crystal	system	theory	remark	log₁₀ of the reaction probability per gas-surface collision at 300 °C, without blocking by the layer
reaction Ru(hfac)2(CO)2* → Ru(hfac)(CO)2* + hfac* on Ru(0001) precovered with 0.6 hfac per nm²	1.59 nm² cell, hfac: hexafluoroacetylacetonate	harmonic transition-state theory on rev-vdW-DF2	this method missed its lab check on clean surfaces' barriers; any barrier to entering the layer is left out; DFT didn't follow the whole path; may be too fast, as any rise to the separated fragments isn't counted	0.0